Simulation summary

Compound  Method  Remark  Result
Y3Si5 on CdZnTe2(001)  r2SCAN with HSE06 band edges  this method failed a lab check: a barrier's change between two contacts on one III–V crystal; this method failed a lab check: a barrier's change between two nitrides or other such compounds on Si or Ge  electron injection barrier 0.20 eV; hole injection barrier 1.27 eV
TiAl(101) on LiTaO3(11−20) (lithium niobate structure)  r2SCAN+rVV10 with HSE06 band edges  -  electron injection barrier 1.04 eV
MgCu2-type YPt2(110)/cubic Cu3NbS4(110) interface  r2SCAN+rVV10 with HSE06 band edges  this method failed a lab check: a barrier's change between two metals on one substrate  electron injection barrier 0.79 eV; hole injection barrier 1.79 eV
Hf5Sn3 deposited on ZnO(000-1)  r2SCAN with HSE06 band edges  this method failed its lab check  electron injection barrier 0.06 eV; hole injection barrier 2.44 eV
ZrC deposited on GaN(0001)  r2SCAN with HSE06 band edges  this method failed its lab check  electron injection barrier 0.58 eV; hole injection barrier 2.58 eV
orthorhombic Mo2C(111)/monoclinic As2Te3(201) interface  r2SCAN+rVV10 with HSE06 band edges  this method failed a lab check: a barrier's change between two metals on one substrate  electron injection barrier 0.46 eV; hole injection barrier 0.20 eV
hexagonal Nb3S4(10-10)/tetragonal AgAlS2(101) interface  r2SCAN+rVV10 with HSE06 band edges  this method failed a lab check: a barrier's change between two metals on one substrate  electron injection barrier 1.20 eV; hole injection barrier 1.99 eV
V3Ir deposited on 3C-SiC(001)  r2SCAN with HSE06 band edges  this method failed its lab check  electron injection barrier 0.35 eV; hole injection barrier 1.87 eV
ScGa2 deposited on AlGaSb2(001)  r2SCAN with HSE06 band edges  this method failed its lab check  electron injection barrier 0.26 eV; hole injection barrier 0.59 eV
3C-Ag(111)/polar orthorhombic ZrO2(210) interface  r2SCAN+rVV10 with HSE06 band edges  this method failed a lab check: a barrier's change between two metals on one substrate  electron injection barrier 1.96 eV; hole injection barrier 3.54 eV
Y on 3C-SiC(110)  r2SCAN with HSE06 band edges  this method failed its lab check  electron injection barrier 0.63 eV; hole injection barrier 1.59 eV
YRh5 deposited on SiGe(001)  r2SCAN with HSE06 band edges  this method failed its lab check  electron injection barrier 0.73 eV; hole injection barrier 0.30 eV
Er3Si5 deposited on Si(110), with Se segregation  r2SCAN with HSE06 band edges  this method failed its lab check; 4f levels left out  electron injection barrier 0.36 eV; hole injection barrier 0.76 eV
PdZn deposited on AlN(10-10)  r2SCAN with HSE06 band edges  this method failed its lab check  electron injection barrier 3.13 eV; hole injection barrier 2.48 eV
HfZn2 deposited on 4H-SiC(000-1)  r2SCAN with HSE06 band edges  this method failed its lab check  electron injection barrier 1.08 eV; hole injection barrier 2.06 eV
HfSi deposited on In2AsP(110)  r2SCAN with HSE06 band edges  this method failed a lab check: a barrier's change between two contacts on one III–V crystal; this method failed a lab check: a barrier's change between two nitrides or other such compounds on Si or Ge  electron injection barrier 0.33 eV; hole injection barrier 0.42 eV
MnSi deposited on Si(111), with Ge segregation  r2SCAN with HSE06 band edges  this method failed its lab check  electron injection barrier 0.41 eV; hole injection barrier 0.71 eV
HfNi2Ga on c-BN(110)  r2SCAN with HSE06 band edges  this method failed its lab check  electron injection barrier 2.88 eV; hole injection barrier 2.90 eV
Nb4N5 deposited on Si(001)  r2SCAN with HSE06 band edges  this method failed its lab check  electron injection barrier 0.56 eV; hole injection barrier 0.56 eV
Zn(0001) on HfO2(110) (polar orthorhombic hafnia structure)  r2SCAN+rVV10 with HSE06 band edges  -  electron injection barrier 2.65 eV
hexagonal Cr2AlC(10-10)/orthorhombic Zn2SnO4(100) [spinel (110)] interface  r2SCAN+rVV10 with HSE06 band edges  this method failed a lab check: a barrier's change between two metals on one substrate  electron injection barrier 0.21 eV; hole injection barrier 2.61 eV
Y3Si5 deposited on AlSb(110)  r2SCAN with HSE06 band edges  this method failed a lab check: a barrier's change between two contacts on one III–V crystal; this method failed a lab check: a barrier's change between two nitrides or other such compounds on Si or Ge  electron injection barrier 0.93 eV; hole injection barrier 0.64 eV
amorphous Nb0.6Sc0.4O2.1 on 4H-SiC  r2SCAN with hybrid band edges  a learned potential made the glass; this method failed a lab check: barrier for electrons  CBM of Nb0.6Sc0.4O2.1 relative to 4H-SiC -0.208 eV
Nb2Se deposited on Si(001)  r2SCAN with HSE06 band edges  this method failed its lab check  electron injection barrier 0.51 eV; hole injection barrier 0.61 eV